[HSE06] Mo3Ru3Ga2 (No. 160), (0001)-plane biaxial strain: +3%: computed energy gap = 0.00 eV
[PET-MAD-S 1.6+D3(BJ) (machine-learned potential)] In4Ga2Te3Se3 (P3m1): arithmetic mean of the Voigt and Reuss shear moduli = 14.24 GPa, E_VRH = 35.09 GPa, second-order elastic constant C11 = 67.64 GPa, second-order elastic constant C12 = 19.94 GPa, second-order elastic constant C13 = 9.98 GPa, second-order elastic constant C33 = 19.72 GPa
[PBEsol] Ba2Si3O8 (No. 4), +1.5% (001) biaxial strain, out-of-plane dimension fixed: me* = 0.45 m0
[r2SCAN] CaV7O12 (Im-3): mean density of states in a window of roughly ±0.4 eV centred on EF = 0.498 states/eV per atom, spin polarization P close to the Fermi level = 100 %, largest atomic spin magnetic moment = 2.086 Bohr magnetons